Calculated properties

Compound, Symmetry, Case, Method, Remark, Result
(0001)-oriented trigonal BiGaTeO6 surface, #149, "a half-occupied layer of Bi termination above 3 O, from the bulk band edges", r2SCAN, -, electron affinity 2.49 eV
monoclinic ordered Hf0.5Zr0.5O2, #7, "Y–Y defect pair (Y(Zr)–Y(Zr)), chemically ordered alloy", HSE06, the host may rearrange around Y_Zr–Y_Zr(+1), charge-state transition level (0/1+) referenced to the VBM 0.59 eV; donor ionization energy (0/1+) 5.00 eV
Ba2PtAl, R3m, -, r²SCAN+rVV10, -, computed 1L band gap 0.00 eV
BiSe2, C2/m, "(31-2) surface, ending in Se over Se, Se and Bi", r²SCAN+rVV10, -, E_surf 0.42 J m-2
monoclinic C22H34Cu2I2O4S4, #12, "H vacancy defect, 8j site at (0.19, 0.2, 0.02), in equilibrium with the host's decomposition products", r²SCAN+rVV10 with HSE06 band edges, -, formation energy (EF = Eg/2) 1.54 eV
BaHgSe2, Pmc21, "interstitial Se, in the growth that favours it most", r²SCAN+rVV10 with HSE06 band edges, further charges may be stable, energy of formation for net charge +2 with the electron chemical potential at the VBM 0.16 eV; energy of formation for net charge +1 with the electron chemical potential at the VBM 0.53 eV; energy of formation for net charge 0 with the electron chemical potential at the VBM 0.96 eV; energy of formation for net charge -2 with the electron chemical potential at the VBM 3.96 eV
hexagonal YPdSn intermetallic, #189, "(10-10)-oriented surface, a half-occupied layer of YPdSn termination above Sn", r2SCAN, -, isotropic surface stress f (tensile positive) 1.3 N/m
orthorhombic YFeNi4 intermetallic, #65, "(110)-oriented surface, Ni termination above FeNi", r2SCAN, -, WF 4.72 eV